DFT results

Q: What does HSE06 on r2SCAN geometries give for an In atom (bonded to 5 O; 2.59 Å from the defect) at an O vacancy holding two H (charge +2; as one H on metal and a hydroxyl; the missing O was bonded to 2 In and 1 Ga; nearest metals Ga at 1.8 Å, In at 2.1 Å, In at 3.0 Å, Ga at 3.7 Å and Ga at 3.7 Å) in non-crystalline InGaZnO4 (remark: such values missed their lab check, which had only other elements; a learned potential made the glass)?
A: The ¹¹⁵In NQCC (C_Q) is 262 MHz.